Computed values

PBEsol+D3(BJ) predicts that Mg3CdHg2S6 (No. 12) (remark: doubtful: it includes the strain energy of another functional's geometry) has a mixing energy relative to MgHgS2 and MgCdS2 in the R-3m structure of -1.233 meV per atom.